compound  symmetry  system  theory  remark  mean Fermi velocity v_F [×10⁵ m/s]
Sr3Al2Si2 (strontium aluminum silicide)  Immm  r2SCAN structure, axes a < b < c  HSE  -  5.41
LiMg2Tl  Fm-3m  r2SCAN structure  HSE  the lattice has imaginary phonons at 295 K in one or more functionals  8.33
carrollite (Co2CuS4)  -  r2SCAN structure  LAK  -  2.92
Cl6NSc4  Pbam  r2SCAN structure, axes c < a < b  r²SCAN  -  2.95